DFT results

Calculations on TaV (Pm-3m) with WC yield a calculated bandgap energy of 0.00 eV.

With DFT (PBEsol), we obtain for GeSnO4 (Pmmm) a Hill shear modulus of 98.20 GPa and a Young's modulus (Voigt–Reuss–Hill average) of 253.8 GPa.

With DFT (PBE), we obtain for a neutral missing Sb atom (next to 4 Al) in GaAl2Sb3 (P3m1) (24 atoms per supercell) an average outward movement of the atoms coordinating the defect site of -0.208 Å and a maximum host-atom displacement Δr_max of 0.708 Å.

With DFT (r2SCAN), we obtain for the (100) surface of AgIn (C2/m) (7.2 Å film) (remark: doubtful: the k-mesh, or the interpolation on it, may be too coarse) a work function φ of 4.29 eV.

With DFT (r2SCAN), we obtain for a neutral O interstitial in AuSn4 (C2/c) (30 atoms per supercell) a maximum host-atom displacement Δr_max of 0.441 Å.

With DFT (PBEsol), we obtain for W at the Nb position in HfNbCN (R3m) (on 1 of 7 sublattice sites) a density of states within about 0.4 eV of the Fermi energy of 0.316 states/eV per atom.

With DFT (LDA), we obtain for Cl substituting for S (next to 3 Mo) in TiMoS2Se2 (P3m1) (1 in 8) (remark: doubtful) a density of states within about 0.4 eV of the Fermi energy of 0.305 states/eV per atom.

Calculations on Lu (P63/mmc) with DFT (PBEsol) yield an a of 3.446 Å, a c of 5.353 Å, a density ρ of 10.56 g/cm³, a mean nearest-neighbor separation of 3.335 Å and a minimum nearest-neighbour distance of 3.335 Å. Measurements on Lu (P63/mmc) find a = 3.505, c = 5.549 Å and a density of 9.835 g/cm³ (hcp, 298 K).

Calculations on the InGa2PAs2(100) surface (I-4m2) (slab thickness = 6.1 Å) with DFT (PBE) (remark: doubtful: it includes the strain energy of another functional's geometry) yield a surface energy per unit area of 0.58 J/m^2.

With optB88-vdW, we obtain for a neutral P vacancy (site 2 of 2) in Ga4P3As (P-4m2) (32-atom cell) (remark: doubtful) a net magnetic moment of the simulation cell (spin only) of 0.001 μ_B and a maximum spin magnetic moment on a single atom of 0.000 μ_B.

Calculations on the alpha-quartz SiO2(0001) surface (slab thickness = 7.3 Å) with PBE0@PBE yield an E_vac − E_CBM of 3.97 eV. Experimentally, SiO2 (amorphous) has an electron affinity of 0.9 eV (300 K, approximate).

Calculations on the tetragonal BaNi2As2(101) surface (I4/mmm) (slab thickness = 11.6 Å) with DFT (PBE) yield a work function φ of 4.10 eV.

Calculations on Fe at the Co position (site 2 of 2) in Co3NiSi8 (Pmmm) (on 1 of 6 sublattice sites) with MACE-MPA-0 (machine-learned potential) yield a substitutional energy of 0.56 eV.

With DFT (LDA), we obtain for Pb2Sn4S3Se3 (Pm) a formation enthalpy of -0.47 eV atom⁻¹.

Calculations on a neutral missing Hf atom in HfZrO4 (P-4m2) (24 atoms per supercell) with PBE0@PBE yield a calculated widest band gap in the vicinity of the Fermi level of 3.201 eV, a calculated HOMO-LUMO energy gap ΔE_HL of 2.106 eV, a net magnetic moment of the simulation cell (spin only) of 4 μ_B and a maximum spin magnetic moment on a single atom of 0.409 μ_B.

Calculations on the CsGeBr2Cl(010) surface (Cm) (slab thickness = 16.0 Å) with DFT (r2SCAN) yield a VBM depth below vacuum of 5.80 eV.

Calculations on Se at the S position (next to 2 Hg and 2 Mn) in MnHg2S3 (I-4m2) (on 1 of 12 sublattice sites) with DFT (PBEsol) yield a substitutional energy of 0.23 eV.

With PW91, we obtain for Pt at the Co position in Nb2MnCoSb2 (R3m) (on 1 of 4 sublattice sites) (remark: doubtful: it includes the strain energy of another functional's geometry) a substitutional energy of 0.14 eV.

With DFT (PBEsol), we obtain for the CoPdGe(100) surface (P4/nmm) (slab thickness = 5.4 Å) a mean nearest-neighbor separation of 2.392 Å, a separation of the film's two opposite outermost atomic planes of 3.744 Å and a minimum nearest-neighbour distance of 2.339 Å.

Calculations on AlZrNi2In (Cmmm) with DFT (PBEsol) yield a maximum zone-centre phonon frequency ω_max of the modelled cell of 276.5 1/cm.

With DFT (PBE), we obtain for the Ti3CN2(001) surface (I4/mmm) (slab thickness = 12.7 Å) (remark: doubtful: it includes the strain energy of another functional's geometry) a surface energy per unit area of 1.07 J/m^2.

With vdW-DF, we obtain for the AlCu(11-20) surface (R-3m) (slab thickness = 7.0 Å) a surface energy per unit area of 1.03 J/m^2.

Calculations on the SrBiO2I(100) surface (Cmcm) (slab thickness = 5.9 Å) with DFT (PBEsol) yield a calculated bandgap energy of 2.63 eV.

Calculations on the Ni2CuSn(100) surface (Ama2) (slab thickness = 4.3 Å) with DFT (PBE) yield a calculated bandgap energy of 0.00 eV.